{"formula": "fcc Cu Σ7 (111) twist boundary with Ni", "case": "0.86 solute atoms per nm²", "xc": "RPBE", "remark": "the same calculation in r2SCAN missed its lab check; the solute's site lies off the boundary plane", "segregation energy at the most favorable segregation site, referenced to the lowest-energy bulk Cu site (negative means segregation is favorable) [eV]": 0.01}